Calculated properties

* dysprosia [Ia-3], Zr_Dy, at the 8a Wyckoff position with 6 O nearest neighbours, average distance 2.28 Å: HSE06 (remark: a lower state may be missing; this method missed its lab check on levels) emission width at 300 K (hole capture at charge 0) 0.68 eV
* the gas-phase reaction TiCl3(OiPr) → TiCl2(OiPr) + Cl: r2SCAN-D4//PBE0-D3(BJ) bond dissociation enthalpy at 298 K 419.7 kJ/mol